First-principles data

trigonal Na2UF6(11-20) surface (space group P-3, No. 147), terminated by half a plane of F, with half a plane of F and F beneath, from the bulk band edges by hybrid DFT (HSE06) => conduction band minimum below the vacuum level 3.39 eV
β-SbO2(111) surface (space group C2/c, No. 15), O-terminated, with O, O and SbO beneath, from the bulk band edges by hybrid DFT (HSE06) => conduction band minimum below the vacuum level 4.26 eV
rhombohedral CdGa4Sb4S(01-120) surface (space group R3m, No. 160), terminated by half a plane of CdS, with Ga4Sb4 beneath, from the bulk band edges by r2SCAN+rVV10 => conduction band minimum below the vacuum level 4.28 eV
orthorhombic AgPtGaO4(110) surface (space group Imma, No. 74), terminated by half a plane of Ag, with 2 O beneath, from the bulk band edges by DFT (r2SCAN) => conduction band minimum below the vacuum level 4.36 eV
MgZn7O8 (space group P3m1), (10-10) surface, ending in Zn2O2 over MgZnO2, from the bulk band edges by hybrid DFT (HSE06) => conduction band minimum below the vacuum level 4.30 eV
Rb2WCl6 (space group C2/m), (110) surface, ending in RbCl3 over W, from the bulk band edges by hybrid DFT (HSE06) => conduction band minimum below the vacuum level 4.35 eV
rock-salt RbF(210) surface, terminated by half a plane of RbF, with RbF beneath, from the bulk band edges by DFT (r2SCAN) => conduction band minimum below the vacuum level -0.17 eV
Sr3Ga2As4 (space group C2/c), (110) surface, ending in half a plane of Sr over As, from the bulk band edges by hybrid DFT (HSE06) => conduction band minimum below the vacuum level 1.82 eV
monoclinic RbHgSbSe3(001) surface (space group P21/c, No. 14), Hg-terminated, with Se beneath, from the bulk band edges by r2SCAN+rVV10 => conduction band minimum below the vacuum level 3.23 eV
trigonal ordered Mg0.5Cd0.5Te(11-20) surface (space group P3m1, No. 156), MgCdTe2-terminated, with MgCdTe2 beneath, from the bulk band edges by r2SCAN+rVV10 => conduction band minimum below the vacuum level 3.87 eV
AgScSnS4 (space group Imma), (001) surface, ending in Sn2S4 over Ag, from the bulk band edges by hybrid DFT (HSE06) => conduction band minimum below the vacuum level 5.43 eV
CaGa2As2 (space group R-3m), (10-11) surface, ending in Ga over As, from the bulk band edges by DFT (r2SCAN) => conduction band minimum below the vacuum level 3.04 eV
orthorhombic MgFeCrO4(001) surface (space group Imma, No. 74), terminated by half a plane of Mg, with 2 O beneath, from the bulk band edges by r2SCAN+U => conduction band minimum below the vacuum level 3.37 eV
trigonal SrMn2Sb2(10-11) surface (space group P-3m1, No. 164), Mn-terminated, with Sb beneath, from the bulk band edges by r2SCAN+rVV10 => conduction band minimum below the vacuum level 3.22 eV
tetragonal YOF(001) surface, terminated by half a plane of F, with Y beneath, from the bulk band edges by DFT (r2SCAN) => conduction band minimum below the vacuum level 1.61 eV
orthorhombic BaBiO2Cl(010) surface (space group Cmcm, No. 63), Cl-terminated, with Ba beneath, from the bulk band edges by hybrid DFT (HSE06) => conduction band minimum below the vacuum level 2.18 eV